Computed values

Crystal & Space group & System & Functional & Density of states within about 0.4 eV of the Fermi energy [states/eV per atom] \\
\hline
Ca4GaP & P4/mmm & neutral Ga-on-P antisite, 24-atom cell & r2SCAN & 0.587 \\